{"formula": "tungsten telluride WTe2", "sg": "C2/m", "xc": "r2SCAN+rVV10", "formation energy [eV/atom]": -0.1, "experiment": "WTe2 (Pmn21): formation enthalpy = -38 kJ/mol, or -0.131 eV/atom (single crystal, 298.15 K, fluorine combustion calorimetry)"}
{"formula": "tantalum rhenium telluride TaReTe4", "sg": "Pc", "xc": "r2SCAN+rVV10", "magnetic moment [μB/atom]": 0.0}